Calculated properties

zinc-blende BP, Ru-on-B substitution, defect charge of +1
functional: GGA-PBEsol
remark: from a small supercell, whose images affect the defect strongly
onsite force constant Φii of the ruthenium atom along any direction: 26.2 eV/Å²

2H-MoSe2 [P63/mmc], Sn on Mo's site
functional: HSE
remark: a charge may not be stable
most positive stable charge state: 1 e

interstitial Ga in amorphous Si4O5N2, q = +1, midgap Fermi level, mean over the most stable site in each supercell
functional: r2SCAN+rVV10 on r2SCAN geometries
remark: not checked against measurements; a learned potential made the glass
solution energy relative to bulk Ga: 0.74 eV
solution energy (atomic Ga reference): -2.29 eV

otherwise H-terminated 4H-SiC(000-1) with bilayer steps, reaction SiH3CH3(g) → SiH2CH3* + H* (dissociative adsorption; SiH2CH3 goes to the C atom and H to the Si atom) at an atom of a step's edge and a top atom bonded to it (bare Si and bare C), 2.62 nm² supercell
functional: transition-state theory on HSE06-D3(BJ)//r2SCAN+rVV10
remark: r2SCAN+rVV10 missed its lab check on barriers
log10 of the gas-surface reaction rate in s⁻¹ per free site at a reactant gas pressure of 1 Torr and 1100 °C: 2.8
log10 of the gas-surface reaction rate in s⁻¹ per free site at a reactant gas pressure of 1 Torr and 1350 °C: 2.7
log10 of the gas-surface reaction rate in s⁻¹ per free site at a reactant gas pressure of 1 Torr and 1600 °C: 2.6
base-10 logarithm of the rate constant (s⁻¹) at 1100 °C, with the adsorbed state as the initial state: 10.9
base-10 logarithm of the rate constant (s⁻¹) at 1350 °C, with the adsorbed state as the initial state: 11.0
base-10 logarithm of the rate constant (s⁻¹) at 1600 °C, with the adsorbed state as the initial state: 11.1

(101) surface of α-cristobalite SiO2 with a single-silanol density of 4.9 nm⁻², adsorbed product of the step O-SiH(NMe2)2* + H → O-SiH(NMe2)* + HNMe2 (earlier: SiH(NMe2)3 binds at O-H and loses NMe2 as HNMe2), θ = 0.61 nm⁻²
functional: r2SCAN on r2SCAN+rVV10 geometries
remark: the product may have lower forms
vacuum-level shift upon adsorption (vs. the adsorbate-free surface): -0.58 eV

gas-phase dissociative ionization e⁻ + SeMe(NHMe) → SeMe⁺ + NHMe + 2 e⁻
functional: PBE0-D3(BJ)//ωB97X-D3(BJ)
remark: not checked against measurements
thermodynamic energy threshold E_thr at 0 K: 10.96 eV

gaseous Co(PF3)2, name: bis(trifluorophosphine)cobalt
functional: binary-encounter-Bethe (BEB) theory on Hartree-Fock orbitals with an ωB97M-V threshold
remark: not checked against measurements; its ionization threshold is unsure; Hartree-Fock's electronic state may differ from DFT's
electron collisional ionisation rate coefficient in a Maxwellian plasma with kT_e = 2 eV: 4e-16 m³/s
electron collisional ionisation rate coefficient in a Maxwellian plasma with kT_e = 3 eV: 2.1e-15 m³/s
electron collisional ionisation rate coefficient in a Maxwellian plasma with kT_e = 5 eV: 1.1e-14 m³/s
electron collisional ionisation rate coefficient in a Maxwellian plasma with kT_e = 10 eV: 6.2e-14 m³/s

fcc Ir(111) / 1 atomic plane of hcp Ru(0001) / fcc Ir(111) junction, listed from the bottom up, strained by up to 0.4%, close-packed rows parallel, the two leads twinned
functional: r²SCAN
remark: an idealized interface
interlayer spacing at the bottom Ir/Ru interface: 2.16 Å
shortest distance from atoms of the lower Ir slab to atoms of the Ru layer: 2.67 Å

GaN (hexagonal, P63mc) with 6.25% Cd occupancy on the Ga site (2.7×10²¹ cm⁻³), regularly spaced neutral dopants, constrained to the pristine r2SCAN cell, no SO coupling
functional: HSE06 on r2SCAN geometries
remark: not checked against measurements; its carriers are neither clearly free nor bound; the valence band edge is ill-defined
doping-induced shift of the lowest level of the split valence band edge (minority spin): -0.160 eV
spectral weight of the lowest-lying minority-spin level derived from the valence-band edge: 63 %
change in energy with doping of the next-to-lowest level split from the top of the valence band, for minority spin: 1.106 eV
host VBM character of the second-lowest VBM-derived minority-spin level: 30 %

isolated neutral Be–Y atom pair, lowest-energy state found, separate α and β spatial orbitals
functional: scalar-relativistic r2SCAN
expectation value of S² at a separation of 0.35 Å: 0.76
expectation value of S² at a separation of 0.4 Å: 0.76
expectation value of S² at a separation of 0.45 Å: 0.76
expectation value of S² at a separation of 0.5 Å: 0.76
expectation value of S² at a separation of 0.6 Å: 0.76
expectation value of S² at a separation of 0.7 Å: 0.77

gas-phase dissociation nBu → C2H5 + C2H4, parent molecule: butyl radical
functional: r2SCAN-D4//ωB97X-D3(BJ)
remark: not checked against measurements
energy required to break the bond at T = 0 K: 0.98 eV

one lithium atom on a suspended hexagonal BN single layer with one nitrogen monovacancy, at its adsorption site for approach from above
functional: r2SCAN+rVV10
QTAIM charge of Li: 0.89 e
μ_Li (Hirshfeld): 0.00 μB
total magnetic moment: 0 μB
nearest-neighbour Li–N distance: 2.15 Å
nearest-neighbour Li–B distance: 2.18 Å

N dangling bond (back-bonded to two Si) near the nitrided SiO2/Si(001) interface, 1.9 Å into the amorphous SiO2 from interface 2, total charge 0, reaction: N-H + H′2 → N-H′ + HH′
functional: HISS
remark: one path at one site in one model; the same calculation in HSE06 missed its lab check
ΔE‡ (forward): 3.81 eV
barrier height for the reverse reaction: 3.81 eV
ΔE = E_final − E_initial: 0.00 eV

tetragonal polymorph of Hf0.5Zr0.5O2 (P42/nmc) with cerium replacing 6.25% of the host cations, lattice-matched to the polar phase's (001) plane under -1% biaxial strain, own minimum-energy orientation, cation disorder from a single Hf15Zr15Ce2O64 SQS
functional: r2SCAN+rVV10
remark: this method missed its lab check
film energy relative to the polar orthorhombic phase (Pca2_1) film: 41.2 meV per formula unit

Ru [P63/mmc], vacancy-assisted Ti migration, substituting for Ru, as a complex with a vacant Ru site
functional: r²SCAN
remark: this method missed its lab check on differences between solutes
intrinsic diffusion activation energy (equilibrium vacancies): 5.01 eV
extrinsic diffusion activation energy (fixed vacancy concentration): 2.19 eV

gaseous Mn(MeCp), name: (methylcyclopentadienyl)manganese
functional: ωB97X-D3(BJ)
shortest Mn–C bond length (central atom to ligand): 2.384 Å
longest center-to-ligand Mn–C distance: 2.402 Å